DFT results

* ordered Mg0.2Cd0.8O [I-4, #82]: MACE-MPA-0 (machine-learned potential) GH 22.89 GPa, polycrystalline Young's modulus (Hill) 63.63 GPa, elastic constant C11 119.6 GPa, elastic constant C12 79.40 GPa, elastic constant C13 89.30 GPa, elastic constant C33 112.4 GPa
* Ga2NP [P3m1], +2.4% biaxial strain in the (10-10) plane: r²SCAN (remark: doubtful) electron-phonon resistivity at 300 K 37.7 micro-ohm cm
* BeCu2Br4 [I-42m, #121]: HSE06 theoretical bandgap energy 3.54 eV
* Zr2Al [I4/mmm], on the lattice of Ti2Al: PBEsol in-plane ρλ product 7.378 10⁻¹⁶ Ω m², out-of-plane (c-axis) ρλ product 15.06 10⁻¹⁶ Ω m²
* BaMgLa2O5 [Immm, #71]: HSE06 theoretical Eg (direct) 4.272 eV
* NaIr2 [Fd-3m, #227]: r²SCAN E_f 0.25 eV per atom
* BaSrAgBi [F-43m, #216], 6 GPa: r²SCAN (remark: doubtful: the gap is so narrow that the bands may be crossed or inverted) theoretical Eg (direct) 0.630 eV
* YScIn2N4 [P4mm, #99]: HISS atomic volume 12.6 A^3/atom